Computed values

- Os3Sb2As4 (No. 2), nonmagnetic calculation: r²SCAN volume 18.6 Å³ per atom